Computed values

ZrO2 in P42/nmc, (100) face, 5.4 Å film
functional: DFT-PBEsol
electron affinity: 2.37 eV
experiment: ZrO2 (phase not stated): electron affinity = 2.5 eV

PtSnS2Se2 in Pm, sheet, 1 layer
functional: PBE+D3(BJ)
remark: doubtful
electron affinity: 4.52 eV

BiSbSe2Te in C2/m, sheet, 2 layers
functional: vdW-DF-cx
electron affinity: 4.85 eV

3R-MoS2, sheet, 4 layers
functional: HSE06@PBE
remark: doubtful: the step to a band edge, which was taken from another method's bands, may not hold here
electron affinity: 3.84 eV
experiment: MoS2 (P63/mmc): electron affinity = 4 eV